Calculated properties

Li8SnSiO8 (Amm2)
functional: G0W0+BSE
binding energy of the lowest zero-momentum exciton: 1.404 eV
energy of the lowest optically active exciton: 5.588 eV
n at 589 nm including e–h interaction: 1.671

mercury(II) molybdate (HgMoO4) (I41/a, no. 88)
functional: HSE06+BSE
binding energy of the lowest zero-momentum exciton: 0.356 eV
n at 589 nm including e–h interaction: 2.562